DFT results

[DFT (r2SCAN)] ordered Ba0.5Ca0.5Sn [Cmcm], (010) face: surface energy γ = 0.5 J m-2
[hybrid DFT (HSE06)] bismuth oxyselenide [I4/mmm]: calculated E_gap = 1.1 eV